Calculations on AlAgMg₂Te₄ (space group No. 121) ((100)-plane biaxial strain: -0.5%) with DSH yield a calculated band gap of 2.97 eV.